Computed values

1. WS2, sheet: SevenNet-0+D3(BJ) (machine-learned potential) (remark: without LO-TO splitting) highest-frequency Γ mode without LO–TO splitting 413 cm⁻¹
2. MoS2, sheet, -1.2% biaxial strain in its plane: PBEsol calculated electronic band gap 1.87 eV